First-principles data

Q: What does r²SCAN+rVV10 give for Pnma LaYO3(110) on P-3m1 SrMg2As2(0001)?
A: The separation work is 1.30 J m⁻², the shortest interatomic distance across the interface is 1.92 Å and the interface dipole potential is -1.61 eV.

Task: estimate the r²SCAN+rVV10 result for a film of ZnP₂(001) on Sb₂Te₃(0001).
Answer: separation work 0.362 J m⁻², shortest interatomic distance across the interface 2.79 Å and interface dipole potential 0.200 eV

Q: What does r²SCAN+rVV10 give for a film of KPrO₂(0001) on Rb₂PbCl₆(111)?
A: The separation work is 0.592 J m⁻², the shortest interatomic distance across the interface is 3.10 Å and the interface dipole potential is -4.04 eV.

Task: estimate the r²SCAN+rVV10 result for a film of CuS₂(110) on Sc₂O₃(110) (remark: this method failed a lab check: work of separation).
Answer: separation work 0.637 J m⁻²

Q: What does r²SCAN+rVV10 give for a film of NbB₂(112̄0) on TiSi(001)?
A: The separation work is 2.87 J m⁻², the shortest interatomic distance across the interface is 2.14 Å and the work function of NbB₂ minus that of TiSi is 0.827 eV.

Task: estimate the r²SCAN+rVV10 result for Fm-3m PbSe(111) on P63/m AcCl3(10-10).
Answer: separation work 0.370 J m⁻², shortest interatomic distance across the interface 3.27 Å and interface dipole potential -0.952 eV

Task: estimate the r²SCAN+rVV10 result for the Mg(0001)/YF₃(010) interface (remark: this method failed a lab check: a work of adhesion's change between two substrates).
Answer: ideal work of separation (W_sep) 0.280 J m⁻², Wad (capped at 2γ_metal) 0.278 J m⁻² and contact angle θ 126 °

Q: What does r²SCAN+rVV10 give for I4/mmm TiGa3(112) on I4/mmm NbGa3(112)?
A: The separation work is 3.25 J m⁻², the shortest interatomic distance across the interface is 2.63 Å and the work function of TiGa₃ minus that of NbGa₃ is -0.230 eV.

Q: What does r²SCAN+rVV10 give for a film of Pd₃B(110) on TiSe(101̄0)?
A: The separation work is 2.07 J m⁻², the shortest interatomic distance across the interface is 2.27 Å and the work function of Pd₃B minus that of TiSe is 0.962 eV.

Task: estimate the r²SCAN+rVV10 result for a film of Sb₂Te₃(0001) on AgGaTe₂(110), coincidence cell 2.
Answer: separation work 0.203 J m⁻², shortest interatomic distance across the interface 3.55 Å and interface dipole potential 0.0137 eV

Task: estimate the r²SCAN+rVV10 result for the Ag(001)/V₂C(110) interface.
Answer: ideal work of separation (W_sep) 2.60 J m⁻², Wad (capped at 2γ_metal) 2.59 J m⁻², contact angle θ 0 ° and interlayer distance at the interface 1.80 Å

Q: What does r²SCAN+rVV10 give for Fm-3m Pt(111) on Fd-3m PrPt2(111)?
A: The separation work is 4.11 J m⁻², the shortest interatomic distance across the interface is 2.64 Å and the work function of Pt minus that of PrPt₂ is 2.28 eV.

Q: What does r²SCAN+rVV10 give for a film of GeSb₂Te₄(0001) on Sr₃V₂O₈(0001)?
A: The separation work is 0.296 J m⁻², the shortest interatomic distance across the interface is 3.35 Å and the interface dipole potential is 0.561 eV.

Task: estimate the r²SCAN+rVV10 result for a film of Al(110) on VFeSb(100), coincidence cell 4 (remark: this method failed a lab check: work of separation).
Answer: separation work 2.76 J m⁻²

Task: estimate the r²SCAN+rVV10 result for a film of Sr₃GaN₃(0001) on t-ZrO₂(101).
Answer: separation work 1.49 J m⁻², shortest interatomic distance across the interface 2.02 Å and interface dipole potential -2.69 eV

Task: estimate the r²SCAN+rVV10 result for Fm-3m Al(100) on Fm-3m NaF(100) (remark: this method failed a lab check: work of separation).
Answer: separation work 0.307 J m⁻²

Q: What does r²SCAN+rVV10 give for P63mc MoN(10-11) on P-6m2 WC(10-11), fit 4?
A: The separation work is 4.62 J m⁻², the shortest interatomic distance across the interface is 2.14 Å and the work function of MoN minus that of WC is -0.351 eV.

Task: estimate the r²SCAN+rVV10 result for a film of ZrTe(101̄0) on cubic TaN(100).
Answer: separation work 0.885 J m⁻², shortest interatomic distance across the interface 2.96 Å and work function of ZrTe minus that of TaN 1.57 eV

Task: estimate the r²SCAN+rVV10 result for Pm-3m CsAu(110) on Cmcm AgCuS(110), fit 2.
Answer: separation work 0.768 J m⁻², shortest interatomic distance across the interface 2.50 Å and interface dipole potential -2.16 eV

Q: What does r²SCAN+rVV10 give for a film of hexagonal CuAlO₂(101̄0) on TlBr(100)?
A: The separation work is 0.315 J m⁻², the shortest interatomic distance across the interface is 2.81 Å and the interface dipole potential is 0.461 eV.

Q: What does r²SCAN+rVV10 give for a film of cubic PbTiO₃(110) on Ag₂MoO₄(110)?
A: The separation work is 1.09 J m⁻², the shortest interatomic distance across the interface is 2.03 Å and the interface dipole potential is -0.815 eV.

Task: estimate the r²SCAN+rVV10 result for Fm-3m Al(110) on I-42d CuGaS2(101) (remark: this method failed a lab check: work of separation).
Answer: separation work 1.29 J m⁻²

Task: estimate the r²SCAN+rVV10 result for P-3m1 SnSe2(0001) on Pm-3m SrTiO3(100).
Answer: separation work 0.420 J m⁻² and shortest interatomic distance across the interface 3.19 Å

Q: What does r²SCAN+rVV10 give for a film of YSe(100) on body-centered cubic W(110)?
A: The separation work is 1.99 J m⁻², the shortest interatomic distance across the interface is 2.79 Å and the work function of YSe minus that of W is -2.21 eV.